the reaction Ru(MeCp)* → Ru(cyclo[C(CH2)CHCHCHCH])* + H* on Ru(0001) was studied in RPBE//rev-vdW-DF2, where its activation barrier from the adsorbed reactant equals 1.12 eV.
Within RPBE//rev-vdW-DF2, the decomposition of surface-bound CH$_{3}$CHOH to surface-bound CH$_{3}$CHO and hydrogen adatom on Mo(110) is found to have an activation barrier from the adsorbed reactant of 0.67 eV.
Within r2SCAN+rVV10//rev-vdW-DF2, CH$_{3}$CO* → CH$_{3}$* + CO* on Ir(111) (remark: the same calculation in rev-vdW-DF2 missed its lab check) is found to have an activation barrier from the adsorbed reactant of 1.39 eV.
Within RPBE//rev-vdW-DF2, the decomposition of surface-bound N(CH$_{3}$)$_{2}$ to surface-bound CH$_{3}$NCH$_{2}$ and hydrogen adatom on Rh(111) is found to have an activation barrier from the adsorbed reactant of 0.53 eV.